Simulation summary

HSE12 gives a (11-20)-oriented slab of LaY<sub>4</sub>Al<sub>2</sub> (thickness t ≈ 8 Å (ordered-cell indices)) an E<sub>vac</sub> − E<sub>F</sub> of 3.45 eV.